U2V2O9(SeO4)2 (P-1); r²SCAN+rVV10; calculated density: 4.87 g/cm³; energy relative to competing phases: 37 meV atom⁻¹; cohesive energy (E_coh): 5.39 eV atom⁻¹
Cs2AuIn6 (I4/mmm); r²SCAN+rVV10; calculated density: 6.52 g/cm³; energy relative to competing phases: 54 meV atom⁻¹; cohesive energy (E_coh): 2.60 eV atom⁻¹; electronic density of states at the Fermi level N(E_F): 0.52 per eV per atom